* WMoTe₄, nanosheet: PBE VBM depth below vacuum 4.74 eV